With r2SCAN + SOC, we obtain for Y$_3$In$_3$TiS$_8$ (R$\bar{3}$m) (remark: The undoped crystal's own electrons and holes change the coefficient by 10 μV/K or more up to 10¹⁹ per cm³ at 300 K, up to 10¹⁹ at 600 K and up to 10²⁰ at 900 K, and the second set's often at heavier doping and lower temperature too. Those values hang on the gap, and on giving electrons and holes the same relaxation time. r2SCAN usually makes a gap too narrow. HSE06 gives these bands a gap of 0.30 eV) a undoped conductivity over relaxation time (a, 300 K) of 0.85 ×10¹⁸ per Ω m s, a undoped conductivity over relaxation time (a, 600 K) of 2.3 ×10¹⁸ per Ω m s, a undoped conductivity over relaxation time (a, 900 K) of 4.1 ×10¹⁸ per Ω m s, a undoped conductivity over relaxation time (c, 300 K) of 2.1 ×10¹⁸ per Ω m s, a undoped conductivity over relaxation time (c, 600 K) of 5.4 ×10¹⁸ per Ω m s and a undoped conductivity over relaxation time (c, 900 K) of 10 ×10¹⁸ per Ω m s.